Simulation summary

Within PBEsol, monoclinic Cr3Pb3STe5 (Cm) is found to have a net magnetic moment of 0.99 μB per atom.